r2SCAN on r2SCAN+rVV10 geometries run on clean (-111)-oriented monoclinic ZrO2 surface, surface Zr atom (bonded to 6 O, and to O of the adsorbate; 0.9 Å below the adsorbate-free surface's top heavy atom; one of 2 alike) beside intact adsorbed CoCp(CO)2, θ = 0.75 nm⁻² (remark: less sure, as electrons probably drifted into a level that the hole pulls down) finished: Bader charge of Zr (with the core hole, counting its charge) = 2.66 e
r2SCAN meta-GGA run on wurtzite AlN, Zr–Ca defect pair (Zr_Al–Ca_Al), charge 0, atom: Zr with 5 N at 2.00 to 2.82 Å, part of the defect finished: Bader charge of Zr (ground state) = 2.24 e